Computed values

MoN8Ti7 (space group Cmmm) by r²SCAN → bulk modulus 303 GPa